Computed values

- S8 Ta2 V1 W1 (P-6m2), Br_S defect (site 4 of 4), 1/24 substitution: PBEsol+DMFT largest lasting moment of a d shell in the paramagnet 0.581 μB, largest instantaneous moment of a d shell 1.841 μB
- BaScAs (P4/nmm), (101) surface, 4.0 Å film: BEEF-vdW work function 3.23 eV
- HfTi3Cu2 (P4mm): HISS density of states within about 0.4 eV of the Fermi level 0.381 states/eV per atom
- Be1 Cd1 Se2 (Pna2₁), Sb_Se defect (site 1 of 2), 1/16 substitution: HSE06 hybrid DFT substitution energy 2.94 eV
- Ga1 In1 P2 (P1), Zn_Ga defect (site 2 of 2), 1/8 substitution: r2SCAN+D3(BJ)-ATM calculated widest gap near the Fermi level 1.544 eV, calculated gap between filled and empty levels 0.000 eV; vs experiment: Ga1 In1 P2 (phase not stated): band gap = 1.83 eV (p-type)
- AcLaS4 (Cm): SCAN calculated smallest direct gap 2.958 eV
- Ag1 Pd3 Se6 (R3): N12 (remark: doubtful) density of states within about 0.4 eV of the Fermi level 0.493 states/eV per atom
- Mg3ScNi4 (P4/mmm), (110) surface, 4.4 Å film: r2SCAN meta-GGA work function 3.42 eV
- SrWO₄ (strontium tungstate) (C2/c), Lu_Sr defect, 1/4 substitution: r2SCAN meta-GGA net spin moment of the cell 1 μB
- Ba2 Ge1 In4 Sn3 (P-4m2), neutral Ge_In defect (site 1 of 3), supercell of 30 atoms: r2SCAN meta-GGA density of states within about 0.4 eV of the Fermi level 0.346 states/eV per atom
- Pd2Au4In3, (001) film, about 8 Å thick (on the ordered crystal's own axes), with Sn for the outermost In: DFT (PBEsol) mean distance to the nearest neighbour 2.711 Å, height between the outermost atoms 6.918 Å, distance from a replaced site to the nearest atom of the rest of the film 2.748 Å
- Sn4SeTe3 (P2/c), neutral Sn-on-Se antisite, 32-atom cell, from the pure elements: r2SCAN meta-GGA (remark: doubtful: the cells may differ in a second way, such as a distortion that only some of them made, so their differences needn't come from the stated change) formation energy 1.28 eV
- Nb3 Te8 V1 (R-3m), 2D sheet, 3 ML: HSE06+D3(BJ) (remark: not the ground state) density of states within about 0.2 eV of the Fermi level 0.221 states/eV per atom, spin polarisation near the Fermi level -4.33 %, largest spin moment on one atom 2.413 μB
- Ge1 In1 O3 (P-31m), Al_Ge defect, 1/6 substitution: HSE06 hybrid DFT (remark: doubtful) calculated widest gap near the Fermi level 1.321 eV
- Cd2 Cu4 Hf1 S8 Sn1 (Amm2): DFT (PBEsol) (remark: doubtful: it relaxed to a cell whose proportions differ from the given one's by over 8%) formation energy -0.59 eV per atom
- Cd2HgSeTe2 (P3m1): PET-OMat-S (machine-learned potential) shear modulus (Hill average) 13.78 GPa, Young's modulus (Hill average) 36.72 GPa, elastic constant C11 58.87 GPa, elastic constant C12 26.83 GPa, elastic constant C13 23.38 GPa, elastic constant C33 62.84 GPa
- BaNiO₃ (barium nickelate) (P6₃mc), Sc_Ba defect, 1/6 substitution: vdW-DF-cx net spin moment of the cell 1 μB, largest spin moment on one atom 0.216 μB
- As4 Ni3 Pd1 Ti1 Zr2 (Pm), Ir_Pd defect, 1/4 substitution: HSE06 hybrid DFT calculated gap between filled and empty levels 0.000 eV
- Ti₂InN MAX phase, Zr_Ti defect, 1/16 substitution: r2SCAN meta-GGA lattice constant a 3.086 Å, lattice constant c 14.09 Å, mean distance from the doped site to its 3 nearest neighbours 2.219 Å, change in volume per atom 1.517 %
- NpB6 (P4/mmm), neutral Np vacancy, 28-atom cell: DFT (PBEsol) mean outward shift of the defect site's first shell of neighbours 0.002 Å, largest shift of a host atom 0.009 Å
- H4 Pt1 Sr1 (Immm): GLLB-SC electron effective mass 0.34 electron masses
- Cd1 K2 Sn1 (Cmcm): HSE12s calculated widest gap near the Fermi level 0.238 eV, calculated gap between filled and empty levels 0.238 eV
- C2 Se1 Te1 Zr4 (P-6m2), Ti_Zr defect (site 1 of 2), 1/16 substitution: PET-OMAD-S (machine-learned potential) substitution energy 0.63 eV
- Mn4GeS8, (001) film, about 14 Å thick (on the ordered crystal's own axes), with Te for the outermost S: DFT (PBEsol) (remark: doubtful) magnetic moment 0.20 μB per atom